Calculated properties

compound, space group, case, method, remark, result
ordered Sn₀.₅Ge₀.₅Se₂, Cmmm, -, GGA-PBEsol, doubtful: it includes the strain energy of another functional's geometry, ΔHf -0.04 eV atom⁻¹
PbSnO₃ (lead metastannate), Pm-3m, lattice fixed to that of PbTiO₃, MACE-MPA-0 (machine-learned potential), without LO-TO splitting, highest Γ-point phonon frequency 802 cm-1